Compound; Space group; Method; Result
SrS4O13; C2/c; r2SCAN; "electron DOS effective mass 0.80 m₀; effective DOS N_c (T = 300 K) 1.8e+19 cm⁻³; energy offset of the second conduction band from the first 0.36 eV; hole mass 17 m₀; DOS effective mass m*_DOS (holes) 15 m₀; hole effective density of states (Nv) at room temperature 1.4e+21 cm⁻³"
C20H12ClFO2S; P-1; r2SCAN+rVV10; "electron DOS effective mass 3.9 m₀; effective DOS N_c (T = 300 K) 1.9e+20 cm⁻³; energy offset of the second conduction band from the first 0.07 eV; hole mass 2.2 m₀; DOS effective mass m*_DOS (holes) 3.0 m₀; hole effective density of states (Nv) at room temperature 1.3e+20 cm⁻³"
Fr2O; R-3m; r2SCAN+rVV10; "electron DOS effective mass 0.26 m₀; effective DOS N_c (T = 300 K) 3.3e+18 cm⁻³; energy offset of the second conduction band from the first 2.52 eV; hole mass 2.6 m₀; DOS effective mass m*_DOS (holes) 5.6 m₀; hole effective density of states (Nv) at room temperature 3.3e+20 cm⁻³"
Nb(AsF6)F4; P-1; r2SCAN+rVV10; "electron DOS effective mass 12 m₀; effective DOS N_c (T = 300 K) 1.1e+21 cm⁻³; energy offset of the second conduction band from the first 0.01 eV; DOS effective mass m*_DOS (holes) 29 m₀; hole effective density of states (Nv) at room temperature 3.9e+21 cm⁻³; E(VB) − E(VB−1) 0.00 eV"